rupture of the silicon–carbon bond of the low-k organosilicate model compound SiF₃-CH₃ by HF in an aqueous medium (extra explicit waters: 2, etchant: 1 M, mechanism: associative) was studied in r2SCAN-D4/SMD//B3LYP-D4 (remark: this method missed its lab check), where its effective activation Gibbs energy at 25 °C (maximum rise above the lowest preceding minimum, reactants included) equals 122.7 kJ/mol and its log₁₀(k_TST/s⁻¹) per bond (25 °C, [etchant] = 1 M) equals -8.7.
Within ωB97M-V//PBE0-D3(BJ), the gas-phase reaction ZnH(OH) → ZnH + OH (remark: not checked against measurements) is found to have a reaction enthalpy for bond cleavage at 298 K of 427.1 kJ/mol, a ΔG_r at 298 K and 1 bar of 386 kJ/mol, a ΔG_r at 500 K and 1 bar of 359 kJ/mol and a ΔG_r at 700 K and 1 bar of 331 kJ/mol.
the gas-phase addition MoO2(acac)2 + H2 → MoH(O)(acac)2(OH) (acac: acetylacetonate) was studied in r2SCAN-D4//ωB97X-D3(BJ) (remark: not checked against measurements), where its ΔH‡ (298 K, singlet path, vs. separated reactants) equals 195.5 kJ/mol.
the reaction Al(Cp)* → Al* + (Cp)* on Al/Ir-terminated IrAl(110) was studied in harmonic transition-state theory on RPBE//rev-vdW-DF2, where its log10(k_1/s⁻¹), forward step, T = 200 °C equals -6.0, its log10(k_1/s⁻¹), forward step, T = 300 °C equals -2.9, its log10(k_1/s⁻¹), forward step, T = 400 °C equals -0.7, its base-10 logarithm of the per-site reverse rate constant in s⁻¹ at 300 °C and unit coverages equals 8.0 and its log10 of the reactive sticking probability at 300 °C equals 0.0.
Within DD-PBE0 on HSE06 geometries, a nearest-neighbor Al(Ga)–V(Ga) pair in beta-Ga₂O₃ (charge -1, spin 1, on the Ga site with 4 O at a mean 1.84 Å and the Ga site with 4 O at a mean 1.84 Å, about C2h symmetry, nucleus: Ga with 6 O at 1.92 to 2.09 Å, 1.97 Å from the atom with the most spin, mean of 4 alike) is found to have a C_Q(⁶⁹Ga) of 12.0 MHz and an atomic spin population (Voronoi partitioning) of -0.006 electrons.
Within RPBE//r2SCAN+rVV10, the etch step H2O2(g) → H2O (near the surface, with no covalent bond to it) + O (on the site's own Ge and its neighbour Si), with the surface's Ge-Si (the named bond) parted (the first reaction of H2O2 near the Ge-Si dimer bond of (*Si)2(*SiH)GeH; Ge in place of the reacting Si atom) on Si(100)-(2×1) passivated with one H per dimer atom (two per dimer) (in-plane supercell area: 1.18 nm2) (remark: not checked against measurements) is found to have a binding energy of the reactant on the surface before reaction (negative if bound) of 0.09 eV and a reaction energy ΔE_r from the isolated reactants to the product of -3.89 eV.
A surface W atom (bonded to H and 10 W, and to As of the adsorbate; level with the adsorbate-free surface's top heavy atom; one of 3 alike) beside reacted AsH3 (split into As (on W) and 3 × H (on W)) on clean (110) surface of tungsten (surface concentration Γ = 0.88 nm⁻²) was studied in r2SCAN ΔSCF on r2SCAN+rVV10 geometries (remark: its lab check passed, but had no case like this; other products may be lower), where its tungsten 4f7/2 electron binding energy below the Fermi level after calibration against a single experimental peak equals 31.31 eV, its W 4f7/2 CLS relative to the substrate component equals -0.08 eV, its ΔBE_initial(W 4f7/2) vs. substrate peak equals 0.03 eV and its final-state term of ΔE_B(W 4f7/2) relative to the substrate peak equals -0.11 eV.
Within r2SCAN, an O atom (neighbours Ga at 1.83 Å (which has 4 O), Ga at 1.90 Å (4 O), In at 2.16 Å (5 O); 2.46 Å from the defect) at an O vacancy (charge +1; the missing O was bonded to 1 In and 2 Ga; nearest metals Ga at 2.1 Å, In at 2.1 Å, Ga at 2.6 Å, Ga at 2.9 Å and Ga at 3.4 Å) in amorphous In-Ga oxide (In:Ga = 1:5) (remark: not checked against measurements; a learned potential made the glass; it may ionize in a larger cell; this form is never the stable one in HSE06) is found to have a ¹⁷O a_iso of -147 MHz, a smallest-magnitude principal component of the oxygen-17 hyperfine interaction of -138 MHz, an oxygen-17 principal hyperfine parameter A of intermediate magnitude of -140 MHz and a ¹⁷O hyperfine tensor eigenvalue of greatest magnitude of -163 MHz.
Within RPBE//r2SCAN+rVV10, the reaction SiH3* → SiH2* + H* (decomposition of an adsorbed fragment; the group's H moves to a surface Si atom that is three or more bonds from its site, and its Si atom bonds to a surface Si atom that is two bonds from its site) at the two atoms of one dimer (Ge-SiH3 and Ge-H) on otherwise clean Si(001)-(2×1) surface (2.36 nm² simulation cell) (remark: not checked against measurements; a bare dimer is flat rather than buckled in some state) is found to have a reaction energy of -0.32 eV and an E_rxn to the product, at the best site located of -0.74 eV.
gaseous TaH2Cl3⁺ (doublet, rearranged, cation of: trichlorodihydridotantalum) was studied in ωB97X-D3(BJ), where its Hirshfeld charge on Ta equals 0.73 e, its minimum Hirshfeld charge on a single H atom equals 0.08 e, its most positive Hirshfeld charge on a single H atom equals 0.10 e, its minimum Hirshfeld charge on a single Cl atom equals 0.02 e, its most positive Hirshfeld charge on a single Cl atom equals 0.04 e and its Hirshfeld spin population on the Ta atom equals 0.86.
Within transition-state theory on r2SCAN+rVV10, the reaction Ru(chd)(CO)2* + H2 → Ru(chd)(CO)(H2)* + CO (with the co-reactant's H-H bond parted) on amorphous Si3N4 with 4.3 NH2 and 4.3 NH per nm², carrying the product of Ru(chd)(CO)3 → Ru(chd)(CO)2* + CO (in-plane cell area 1.16 nm², pressure of the gas 10 Pa) (remark: not checked against measurements; a lower path may exist; its edge-sharing tetrahedra may be unusually reactive; one patch of a glass that a learned potential made; the slab has a lower form; with estimated vibrations) is found to have a log10 of the net rate per site in s⁻¹ at 150 °C, for this reaction in the absence of competing ones of -14.8, a log10 of the net rate per site in s⁻¹ at 250 °C, for this reaction in the absence of competing ones of -11.3, a log10 of the net rate per site in s⁻¹ at 350 °C, for this reaction in the absence of competing ones of -8.8 and a log10 of the net rate per site in s⁻¹ at 450 °C, for this reaction in the absence of competing ones of -7.1.
Within HSE06, interstitial Fe in monoclinic HfO2 (P21/c) (charge +3, spin 3/2, about Ci symmetry, nucleus: O with 3 Hf at 2.07 to 2.08 Å, 3.63 Å from the atom with the most spin, mean of 2 alike) is found to have an a_iso(¹⁷O) of -0.50 MHz, an axial component of the ¹⁷O hyperfine tensor, (A∥ − A_iso)/2 of -0.43 MHz, an atomic spin population (Voronoi partitioning) of 0.003 electrons and a N_p↑ − N_p↓ in the atom's PAW sphere of 0.002 electrons.
an isolated pair of neutral Zn and Rh atoms (lowest electronic state found, classical scattering by the repulsive part of the potential, Zn striking Rh at rest, by laboratory energy) was studied in scalar-relativistic r2SCAN (remark: not checked against measurements), where its nuclear contribution to the stopping cross section at 164 eV equals 322 eV Å², its nuclear contribution to the stopping cross section at 491 eV equals 609 eV Å², its nuclear contribution to the stopping cross section at 1635 eV equals 1110 eV Å² and its nuclear contribution to the stopping cross section at 4906 eV equals 1830 eV Å².
polar orthorhombic (Pca21) ZrO2 with Ce on 12.5% of the cation sites, with the dopants filling adjacent cation planes in turn, normal to the polar phase's b axis (stress-free, Zr28Ce4O64 cell, uniform polarization reversal through the tetragonal structure) was studied in r2SCAN+rVV10 (remark: this method missed its lab check; real films switch at far lower fields), where its ideal coercive field from the steepest point of the switching energy profile, forward equals 6.7 MV/cm and its intrinsic E_c from the steepest slope of the path (backward) equals 6.7 MV/cm.
gaseous AsH2Cl (name: chloroarsine) was studied in ωB97X-D3(BJ), where its ZPE equals 0.465 eV.
the gas-phase dissociation Rh(O2CH)3⁺ → Rh(O2CH)2 + O2CH⁺ (rearranged) was studied in ωB97M-V//ωB97X-D3(BJ) (remark: not checked against measurements; far from the other functionals), where its ΔE_diss(0 K) equals 0.63 eV.